Computed values

| Formula | Symmetry | Case | Functional | Remark | Result |
|---|---|---|---|---|---|
| ilmenite cadmium metastannate | R-3 | bismuth at the tin position, site fraction 1/8 | LAK | - | net spin moment of the cell 0.926 μB; largest spin moment on one atom 0.144 μB |
| Sc8AgAu3Hg2Al2 | Cm | - | PBEsol | - | volume 19.6 Å³ per atom |
| ordered CaHf0.5Zr0.5Sb2 | P2/m | - | r2SCAN+SOC | - | density of states within about 0.4 eV of the Fermi level 0.214 states/eV per atom |
| BaCuCrAs2 | I-4m2 | (100) face, 8.1 Å thick film | PBEsol+DMFT | - | largest lasting moment of a d shell in the paramagnet 3.591 μB; largest instantaneous moment of a d shell 3.793 μB |
| TiMnGaC | P-6m2 | - | r2SCAN+rVV10 | - | density of states within about 0.4 eV of the Fermi level 0.594 states/eV per atom; spin polarisation near the Fermi level 3.52 %; largest spin moment on one atom 2.221 μB |
| Ag5Te2Se | C2/c | - | PET-MAD-S 1.6 (machine-learned potential) | - | formation energy -0.05 eV per atom |
| Ca3Ag3AsSb2 | P-62m | - | PET-OMat-S (machine-learned potential) | - | volume 24.3 Å³ per atom |
| ordered Mg0.5Zn0.5S0.625Te0.375 | P3m1 | bromine at the tellurium position (site 3 of 3), site fraction 1/9 | HSE06 | doubtful: it includes the strain energy of another functional's geometry | substitution energy 0.49 eV |
| BaNiCu2 | R-3m | zinc at the copper position, site fraction 1/16 | r2SCAN | - | lattice constant a 4.183 Å; lattice constant c 16.39 Å; mean distance from the doped site to its 6 nearest neighbours 2.479 Å; change in volume per atom 0.605 % |
| AuCu2Al3 | P4/mmm | - | PBEsol | - | computed band gap 0.00 eV |
| RbTe | P-62m | neutral H interstitial, 36-atom cell | HSE06 | doubtful | computed widest gap near the Fermi level 0.926 eV |
| Sc5PS4 | Immm | - | r2SCAN | - | lattice constant a 3.702 Å; lattice constant b 5.230 Å; lattice constant c 18.50 Å |
| In2SiS3 | P-1 | nanosheet, 3L | HISS | - | ionization potential 5.32 eV |
| HfZrSn | P4/nmm | gallium at the tin position, site fraction 1/8 | PBEsol | - | density of states within about 0.4 eV of the Fermi level 0.788 states/eV per atom |
| Ag3VTe4 | P-43m | As substituting for Te, 1 in 16 | PBEsol | doubtful | substitution energy 0.76 eV |
| TiS3 (titanium trisulfide) | P2_1/m | bismuth at the sulfur position (site 2 of 3), site fraction 1/24 | vdW-DF-cx | - | net spin moment of the cell 0.917 μB; largest spin moment on one atom 0.224 μB |